According to r2SCAN meta-GGA, Fe₈Zn (I4/mmm, #139) has a mass per unit volume of 7.92 g cm⁻³, a signed distance to the hull of all other phases (positive above) of 14 meV per atom, a crystal binding energy relative to isolated atoms of 4.30 eV/atom and a density of states at the Fermi level of 0.60 per eV per atom.
According to r2SCAN+rVV10, Er₃AlC₃ (Pmma, #51) has a mass per unit volume of 7.87 g cm⁻³, a signed distance to the hull of all other phases (positive above) of 8 meV per atom and a density of states at the Fermi level of 0.27 per eV per atom.